{"formula": "LaSiBO₅ stillwellite", "sg": "P3₁", "xc": "r2SCAN meta-GGA", "mean Bader basin volume (La) [Å³]": 17.9, "mean Bader basin volume (Si) [Å³]": 2.8, "mean Bader basin volume (B) [Å³]": 1.1, "mean Bader basin volume (O) [Å³]": 14.1}
{"formula": "Hf₂NiPt", "sg": "Amm2", "xc": "r2SCAN meta-GGA", "mean Bader basin volume (Hf) [Å³]": 13.8, "mean Bader basin volume (Ni) [Å³]": 18.1, "mean Bader basin volume (Pt) [Å³]": 24.1}
{"formula": "Ba6BiS2I3", "sg": "C2/m", "xc": "r²SCAN+rVV10", "mean Bader basin volume (Ba) [Å³]": 30.5, "mean Bader basin volume (Bi) [Å³]": 57.6, "mean Bader basin volume (S) [Å³]": 38.0, "mean Bader basin volume (I) [Å³]": 52.2}
{"formula": "Hf2TaC2", "sg": "C2/c", "xc": "r2SCAN meta-GGA", "mean Bader basin volume (Hf) [Å³]": 14.3, "mean Bader basin volume (Ta) [Å³]": 16.3, "mean Bader basin volume (C) [Å³]": 13.2}
{"formula": "CeAmPo6", "sg": "Amm2", "xc": "r²SCAN+rVV10", "mean Bader basin volume (Ce) [Å³]": 22.6, "mean Bader basin volume (Am) [Å³]": 23.5, "mean Bader basin volume (Po) [Å³]": 38.1}
{"formula": "YZrAu₄Zn₂", "sg": "P4/mmm", "xc": "r2SCAN meta-GGA", "mean Bader basin volume (Y) [Å³]": 13.9, "mean Bader basin volume (Zr) [Å³]": 13.1, "mean Bader basin volume (Au) [Å³]": 23.4, "mean Bader basin volume (Zn) [Å³]": 14.1}
{"formula": "Ta₅VRh₂", "sg": "P4̄m2", "xc": "r2SCAN meta-GGA", "mean Bader basin volume (Ta) [Å³]": 15.7, "mean Bader basin volume (V) [Å³]": 11.5, "mean Bader basin volume (Rh) [Å³]": 20.7}
{"formula": "Sr₃Mn₂IrO₉", "sg": "P3̄m1", "xc": "r²SCAN+U", "mean Bader basin volume (Sr) [Å³]": 15.6, "mean Bader basin volume (Mn) [Å³]": 7.2, "mean Bader basin volume (Ir) [Å³]": 10.3, "mean Bader basin volume (O) [Å³]": 12.0}
{"formula": "Sr₄AlRuO₈", "sg": "Cmmm", "xc": "r2SCAN meta-GGA", "mean Bader basin volume (Sr) [Å³]": 16.1, "mean Bader basin volume (Al) [Å³]": 3.2, "mean Bader basin volume (Ru) [Å³]": 9.4, "mean Bader basin volume (O) [Å³]": 13.5}
{"formula": "Y₄IrSeS₂", "sg": "P2/m", "xc": "r2SCAN meta-GGA", "mean Bader basin volume (Y) [Å³]": 15.4, "mean Bader basin volume (Ir) [Å³]": 33.9, "mean Bader basin volume (Se) [Å³]": 30.9, "mean Bader basin volume (S) [Å³]": 28.8}
{"formula": "Li₂AgSn", "sg": "Fm3̄m", "xc": "r2SCAN meta-GGA", "mean Bader basin volume (Li) [Å³]": 3.5, "mean Bader basin volume (Ag) [Å³]": 26.6, "mean Bader basin volume (Sn) [Å³]": 34.5}
{"formula": "Au₅CdAl₂", "sg": "Immm", "xc": "r2SCAN meta-GGA", "mean Bader basin volume (Au) [Å³]": 23.6, "mean Bader basin volume (Cd) [Å³]": 16.7, "mean Bader basin volume (Al) [Å³]": 6.7}
{"formula": "Ca₂RhAg", "sg": "P4/mmm", "xc": "r2SCAN meta-GGA", "mean Bader basin volume (Ca) [Å³]": 13.8, "mean Bader basin volume (Rh) [Å³]": 29.7, "mean Bader basin volume (Ag) [Å³]": 31.4}
{"formula": "TlAgF₄", "sg": "Cmmm", "xc": "r2SCAN meta-GGA", "mean Bader basin volume (Tl) [Å³]": 16.3, "mean Bader basin volume (Ag) [Å³]": 19.4, "mean Bader basin volume (F) [Å³]": 16.1}
{"formula": "Li₆US₆", "sg": "R3̄m", "xc": "r2SCAN meta-GGA", "mean Bader basin volume (Li) [Å³]": 3.8, "mean Bader basin volume (U) [Å³]": 17.3, "mean Bader basin volume (S) [Å³]": 37.3}
{"formula": "ZrNi₆Zn₆", "sg": "Immm", "xc": "r2SCAN meta-GGA", "mean Bader basin volume (Zr) [Å³]": 14.3, "mean Bader basin volume (Ni) [Å³]": 12.5, "mean Bader basin volume (Zn) [Å³]": 12.8}